At the rev-vdW-DF2 level, the Langmuir–Hinshelwood step RhF₆* + Al* → RhF₅* + AlF* on the (111) surface of Rh precovered with 11.9 Al per nm² (1.01 nm² cell) (remark: the search may have missed a lower arrangement of the layer; the saddle is mainly another motion than the bond's breaking; further bonds break past the saddle) shows a Rh-F bond length in the transition state (breaking bond) of 1.87 angstrom, a r(F···Al) of the newly forming bond in the transition structure of 5.81 angstrom, an imaginary frequency of the transition state (magnitude, rigid slab) of 50 cm-1, a Bader charge on the adsorbate in the transition state (net) of -2.32 e and a zero-point vibrational energy correction to the forward reaction barrier of -0.02 eV.